DFT results

monoclinic VNbO5 (vanadium niobium oxide) (Pm) was studied in PBEsol (remark: doubtful), where its electron band mass equals 1.00 mₑ. Within r2SCAN, cubic sodium tetrathioantimonate (at 2 GPa) is found to have an electron band mass of 0.87 mₑ. rhombohedral ordered In2Si0.5Ge1.5O7 (R-3m) (under uniaxial strain of -1% in the [1-100] direction) was studied in PBE, where its electron band mass equals 0.19 mₑ. Within revPBE, LaBiAl2O6 (I-42m) is found to have an electron band mass of 0.31 mₑ. Within PBE, a two-dimensional crystal of BiInSb4Te9 (strained +0.8% along both in-plane axes) is found to have an electron band mass of 0.56 mₑ. trigonal ordered In0.5Ga0.5BN2 (P3m1) was studied in PBE, where its electron band mass equals 0.31 mₑ. Within LDA, monoclinic SnGe2C3 (Cc) (atomic ordering with P1 symmetry) is found to have an electron band mass of 0.31 mₑ. TiSiC2 (P63mc) was studied in LDA, where its electron band mass equals 0.65 mₑ. orthorhombic ordered Hf0.25Zr0.5Ti0.25O2 (C222) was studied in r2SCAN, where its electron band mass equals 0.94 mₑ. Within rev-vdW-DF2, trigonal ordered W0.5Mo0.5Te2 (P-3m1) is found to have an electron band mass of 0.49 mₑ. Li6NbAsO8 (P2) (+3% uniaxial strain along [010], other dimensions held) was studied in PBEsol, where its electron band mass equals 1.41 mₑ. rhombohedral Ti2Ni2AlSb (titanium nickel aluminum antimonide) (R3m) ((0001) biaxial strain, ε = -0.8%) was studied in PBEsol, where its electron band mass equals 0.82 mₑ.